DFT results

LaCu5 (Cmcm) | r2SCAN meta-GGA | mass per unit volume 7.98 g/cm3 | cohesive energy (E_coh) 4.00 eV atom⁻¹ | total DOS at the Fermi energy 0.483 per eV per atom
Ba3Pd2Au2 (Immm) | r2SCAN meta-GGA | mass per unit volume 8.07 g/cm3 | E_hull (compound itself excluded from the hull) 61 meV per atom | cohesive energy (E_coh) 3.68 eV atom⁻¹ | total DOS at the Fermi energy 0.55 per eV per atom
ErOsSi (P4/nmm) | r2SCAN meta-GGA | mass per unit volume 11.29 g/cm3 | E_hull (compound itself excluded from the hull) 49 meV per atom | total DOS at the Fermi energy 0.62 per eV per atom
LiVSe2 (P63/mmc), spin-unpolarized | r2SCAN+rVV10 | mass per unit volume 5.37 g/cm3 | cohesive energy (E_coh) 4.06 eV atom⁻¹